## KNaSr2Cl6 [R3], +2.25% uniaxial strain along [11-20], other dimensions held
PBEsol results
remark: doubtful
orientationally averaged effective hole mass (harmonic average): 1.555 m_e

## GaInAg$_2$Se$_4$ [P$\bar{3}$m1]
r2SCAN results
formation energy per atom: -0.37 eV per atom

## Al$_6$AsP$_5$ [Cm]
r2SCAN results
V/N: 20.9 Å³ per atom

## TmAgS$_2$ [R$\bar{3}$m], in the unit cell of KTmS$_2$
LDA (VWN) results
electronic density of states near the Fermi level (within about 0.2 eV): 3.773 states/eV per atom
mean magnitude of the group velocity on the Fermi surface: 0.421 10⁵ m/s
near-E$_F$ spin polarization: -90.22 %
maximum local spin moment: 1.564 μB

## ScGeSbSe$_4$ [R3m]
optB86b-vdW results
calculated E$_g$: 0.16 eV

## Cu5AuSn2 [Amm2]
LAK results
electronic density of states near the Fermi level (within about 0.2 eV): 0.247 states/eV per atom

## GaAlNi$_3$Ta [P4mm]
r2SCAN results
R(589 nm): 39.30 %
refractive index n (λ = 589 nm): 2.318
extinction coefficient k at 589 nm: 2.065
refractive index n (λ = 193 nm): 1.872
extinction coefficient k at 193 nm: 2.640

## Ga$_2$In$_3$P$_3$Sb$_2$ [Imm2], in the unit cell of In$_3$Ga$_2$As$_3$Sb$_2$
HSE06 results
calculated minimum vertical band gap: 0.163 eV

## rhombohedral As1 Ga2 O7 P1 Sr1 [R3]
sX-LDA results
calculated E$_g$: 4.52 eV

## Fe$_2$YLaCGe$_2$ [Cm], uniaxial strain ε = -0.5% along [100]
PET-OMat-S (machine-learned potential) results
V/N: 17.2 Å³ per atom

## MgCu2TiSe4 [I-4]
r2SCAN results
remark: doubtful
m$_e$*: 1.23 m_e

## TaAgCu [P4/nmm], -0.5% uniaxial strain along [100]
r2SCAN results
V/N: 15.7 Å³ per atom

## Y2Ag2MgGa2 [P-1], C2/m order
PET-OMat-S (machine-learned potential) results
V/N: 21.4 Å³ per atom

## C15 Co$_2$Zr
BLYP results
electronic density of states near the Fermi level (within about 0.2 eV): 1.237 states/eV per atom

## Cd3HgTe4 [Amm2]
HSE06 results
V/N: 35.3 Å³ per atom

## VNbWRu3 [P4mm]
r2SCAN results
electronic density of states near the Fermi level (within about 0.2 eV): 0.861 states/eV per atom